Simulation summary

According to HSE06 + one-dimensional multiphonon theory, the P_Hf defect in monoclinic HfO2 (total magnetic moment 0 μB for q = +1 and 1 μB for q = 0, metastable configuration at q = 0) (remark: one charge is never the lowest (negative U); from an extrapolated curve; near or past the s-wave limit, so it only shows fast capture; such values missed their lab check badly, and real capture can be far faster) has a direct multiphonon capture cross-section at 300 K (electron capture at charge +1) of 1.2e-13 cm², a direct multiphonon capture cross-section at 150 K (electron capture at charge +1) of 1e-13 cm², a direct multiphonon capture cross-section at 450 K (electron capture at charge +1) of 1.3e-13 cm², a direct multiphonon capture coefficient at 300 K (electron capture at charge +1) of 1.2e-06 cm³/s and an activation energy of the capture cross-section near 300 K (electron capture at charge +1) of 0.01 eV.